Simulation summary

KTlW2O8 (C2/c) by r2SCAN → minimum W–O interatomic distance 1.78 angstrom, minimum Tl–O interatomic distance 2.24 angstrom, minimum K–O interatomic distance 2.81 angstrom